First-principles data

Formula; Symmetry; Case; Functional; Strain-induced change in total energy [meV/atom]; Uniaxial tensile stress (negative in compression) [GPa]
CsBiO3; Pm-3m; [001] axis strained uniaxially by -1.6%; PBEsol; 2.609; -3.132